First-principles data

Rh5Re2Nb (Pmmn) by r²SCAN → magnetic moment 0.0 μB/atom
Zn2TeS (P-4m2) by r²SCAN+rVV10 → theoretical band gap 1.4 eV [experiment: ZnS0.5Te0.5 (alloy): band gap 2.36 eV]
ZnVC (P-3) by r²SCAN → volume 12 Å³/atom
Pd6LaSi3 (Pnma) by r²SCAN → magnetic moment 0.0 μB/atom